Calculated properties

[PBE0-D4//rev-vdW-DF2] solid C16H41N3Si3 (SMILES CC(C)N=C(N(C(C)C)[Si](C)(C)C)N([Si](C)(C)C)[Si](C)(C)C), molecular crystal, space group P-1, 2 formula units per primitive cell (remark: the same calculation in rev-vdW-DF2 missed its lab check on differences between like compounds; melting and decomposition are ignored): log10 of the vapor pressure in Pa (25 °C) = 0.1, log10 of the vapor pressure in Pa (100 °C) = 3.4, log10 of the vapor pressure in Pa (150 °C) = 4.9, log10 of the vapor pressure in Pa (200 °C) = 6.1, sublimation temperature at a vapor pressure of 1 Torr = 340 K
[PBE0-D3(BJ)//ωB97X-D3(BJ)] gas-phase protolysis TiCp(OH)Cl2 + H2O → TiCp(OH)2Cl + HCl (remark: the same calculation in ωB97M-V missed its lab check on transition metals' reaction enthalpies): reaction enthalpy at 298 K = 35.8 kJ/mol
[DD-PBE0 on HSE06 geometries] baddeleyite-type HfO2, complex of tin incorporated on the hafnium sublattice and tin incorporated on the hafnium sublattice, charge +1, spin 1/2, about C1 symmetry, nucleus: Sn with 7 O at 2.03 to 2.36 Å, part of the defect, 2.17 Å from the atom with the most spin (remark: the isotropic part lacks core polarization): isotropic ¹¹⁹Sn hyperfine coupling a = 125 MHz, axial ¹¹⁹Sn hyperfine coupling b (A∥ = a + 2b) = 4.96 MHz
[rev-vdW-DF2//r2SCAN+rVV10] silanol-terminated SiO2(101) in the α-cristobalite structure, αOH = 4.9 OH/nm² (single silanols only), reaction O-Ni(iPr-amd)* + H2O + H2O → O-Ni(OH)* + HiPr-amd + H2O (co-reactant's ligand exchange; following O-H* + Ni(iPr-amd)2 → O-Ni(iPr-amd)* + HiPr-amd; the grafted Ni is bonded to one O and one OH of the surface; iPr-amd = N,N'-diisopropylacetamidinato), slab model with a 1.63 nm² lateral cell (remark: r2SCAN+rVV10 missed its lab check on barriers; a higher saddle may lie on the way; a spin crossing wasn't calculated; the reference surface isn't in its lowest form; the reference surface relaxed to a lower form): activation barrier (from the adsorbed state) = 1.27 eV, transition-state energy (relative to the separated reactants) = -0.37 eV, reverse barrier (from the adsorbed products) = 0.36 eV, overall barrier (largest rise from any state to a later one, desorption included) = 2.64 eV
[r2SCAN+rVV10] Hf0.5Zr0.5O2:Sc (Pca2₁, 12.5% cation-site substitution, 3.12% of O sites vacant for charge balance), epitaxially strained to the (111) plane of the polar phase at +2% biaxial strain, in its own lowest-energy orientation, single Hf14Zr14Sc4O62 SQS (remark: the best-oriented polar phase is strongly distorted): mean Bader charge of Sc = 2.12 e, mean Bader charge of Hf = 2.73 e, mean Bader charge of Zr = 2.69 e, mean Bader charge of O = -1.36 e
[TASK on r2SCAN+rVV10 geometries] HfS2(P-3m1):Cl_S 5.56%, 1.7×10²¹ cm⁻³, bulk layered material, ordered neutral dopants, lattice constants fixed at pristine r2SCAN+rVV10 values, SOC neglected (remark: the same calculation in HSE06 missed its lab check): computed change in the band gap on doping (between the host-like band edges) = 0.104 eV
[rev-vdW-DF2//r2SCAN+rVV10] (2×1)-O/W(110) with 1/2 ML of O at 3-fold sites, reaction SiH3(NiPr2) → SiH3* + NiPr2* (dissociative adsorption), slab model with a 1.13 nm² lateral cell (remark: r2SCAN+rVV10 missed its lab check on barriers; a barrierless path may exist): activation barrier (from the adsorbed state) = 1.60 eV, transition-state energy (relative to the separated reactants) = 0.62 eV, reverse barrier = 0.72 eV, overall barrier (largest rise from any state to a later one) = 1.60 eV
[RPBE ΔSCF on r2SCAN+rVV10 geometries] bare Al(111), C atom (bonded to 2 F, and to 2 Al of the surface) of intact adsorbed CF2, coverage 0.91 per nm² (remark: not checked against measurements; at best metastable, as a reacted form is lower): core-level C 1s binding-energy shift (relative to C bonded to 2 F in gaseous CF2, after adding the adsorbate-free surface's work function) = -7.87 eV
[RPBE//r2SCAN+rVV10] I/InP(110) with 10.9 I atoms nm⁻² adsorbed on the originally clean surface, removal of one surface atom as PI3(g), periodic surface cell, 1.47 nm² in area (remark: not checked against measurements; a rebuilt layer, which a real surface needn't reach; an upper bound): removal energy (at the easiest site found, with any ligands taken from the surface) = -0.77 eV
[r2SCAN] bulk GaSb (F-43m) in which 3.12% of the antimony sites are occupied by phosphorus (impurity density 5.5×10²⁰ cm⁻³), neutral dopant repeated periodically, cell clamped at the dopant-free r2SCAN+rVV10 lattice, SO coupling ignored (remark: not checked against measurements): number of free carriers per dopant in the host's bands = 0.00
[r2SCAN-D4/SMD//B3LYP-D4] W–N bond cleavage in WO2(OH)-NHWO2OH (a cluster model of an oxidized tungsten nitride surface) by HF2⁻ in aqueous solution, 3 additional explicit water molecules, 1 M etchant, alternative to the lowest pathway found, incoming group binds to the metal first (remark: this method missed its lab check; the metal has fewer neighbors than in many solids, so may react far more easily than its film; the metal may hold too few waters; ωB97M-V's barriers on metals are below measured ones; forms with a further bridge, which can be much lower, were left out): Gibbs energy barrier at 25 °C (largest rise from the reactants or any minimum reached first) = 33.4 kJ/mol
[B2GP-PLYP-D3(BJ)//ωB97X-D3(BJ)] the gas-phase ion-pair formation e⁻ + Ru(NH2)(hfac)(CO)2 → Ru(NH2)(hfac)(CO)⁻ + CO⁺ + e⁻, hfac: hexafluoroacetylacetonato (remark: not checked against measurements): thermochemical threshold energy at 0 K = 13.20 eV